| Crystal | Symmetry | Method | Result |
|---|---|---|---|
| GaAlP2 | P-4m2, #115 | r2SCAN meta-GGA | mean Ga Bader volume 14.8 Å³; mean Al Bader volume 6.3 Å³; mean P Bader volume 30.3 Å³ |
| Au2ZnSn | P21/m, #11 | r2SCAN meta-GGA | imaginary part of the interband dielectric function at 3 eV 8.3; imaginary part of the interband dielectric function at 5 eV 4.2 |
| BaBiF6 | P42/mcm, #132 | r2SCAN meta-GGA | band-gap shift per unit pressure -15.3 meV/GPa; calculated band-gap deformation potential dE_g/d ln V 0.71 eV; calculated slope of the minimum direct gap vs. ln(V/V0) -1.17 eV; volume scaling exponent of the magnetic moment 0.04; inverse volume compressibility 46.3 GPa |
| V4GaSiC2 | P-6m2, #187 | r2SCAN meta-GGA | worst-axis resistivity scaling figure of merit ρ0 × λ 55.4 ×10⁻¹⁶ Ω m² |